Formula  Symmetry  Case  Method  Remark  Result
4H-silicon carbide  -  Al_Si-O_i complex, 4H polytype, charge +1, on the Si site with 4 C at 1.88 to 1.89 Å and the C site with 4 Si at 1.88 to 1.90 Å, atom: Al with 1 O at 1.91 Å and 3 C at 1.91 to 1.97 Å, part of the defect  DFT-r2SCAN  -  ground-state Bader charge of Al 2.31 e
AlN(0001) surface with three F atoms per four surface Al atoms  -  surface Al atom (bonded to F and 3 N; 1.7 Å below the adsorbate-free surface's top heavy atom) beside intact adsorbed HNMe2, at a coverage of 1.00/nm²  r2SCAN on r2SCAN+rVV10 geometries  the slab has an unscreened polarization field; a bond of the surface opens  Bader charge on Al in the ground state 2.43 e; Bader charge on core-ionised Al, counting the hole's positive charge 2.77 e
SiO2(101) (α-cristobalite, single SiOH: 4.9 nm⁻²)  -  Al atom (in CH4Al; bonded to H and C, and to 2 O of the surface) of the adsorbed product of the step O-AlMe(OiPr)* → O-AlHMe* + Me2C=O (earlier: AlMe2(OiPr) monomer binds at O-H and loses Me as CH4), at a coverage of 0.61/nm²  r2SCAN on r2SCAN+rVV10 geometries  the product may have lower forms  Bader charge on Al in the ground state 2.36 e; Bader charge on core-ionised Al, counting the hole's positive charge 2.55 e; ΔN_Bader of the adsorbate (core-hole state minus ground state, overestimates charge transfer) 0.26
Ni3Si (trinickel silicide)  Pm-3m, No. 221  Al_Si  DFT-r2SCAN  -  Al Bader charge 2.12 e; Al site moment, m(Al) 0.02 Bohr magnetons; relaxation volume 2.1 Å³; nearest Al–Ni separation 2.48 Å
rhombohedral lanthanum aluminum oxide  R-3c, No. 167  V_O-V_O complex, charge +2, atom: Al with 5 O at 1.80 to 1.87 Å, 2.0 Å from the defect  DFT-r2SCAN  the vacancy's electrons may be shared out unevenly  ground-state Bader charge of Al 2.45 e; change in Al Bader charge relative to the perfect crystal -0.07 e
pristine aluminum (111) substrate  -  surface Al atom (bonded to 7 Al, and to F of the adsorbate; 0.3 Å above the adsorbate-free surface's top heavy atom) beside intact adsorbed WF6, at a coverage of 0.91/nm²  r2SCAN on r2SCAN+rVV10 geometries  partly dissociated, with a bond stretched by over 18%; at best metastable, as a reacted form is lower  Bader charge on Al in the ground state 0.68 e; Bader charge on core-ionised Al, counting the hole's positive charge -0.48 e
HfZrO4 (HZO)  Pc, No. 7  Al_Zr-Ta_Hf complex, polar orthorhombic phase, Hf and Zr in alternate (001) planes, charge -2, atom: Al with 6 O at 1.90 to 2.03 Å, part of the defect  DFT-r2SCAN  -  ground-state Bader charge of Al 2.52 e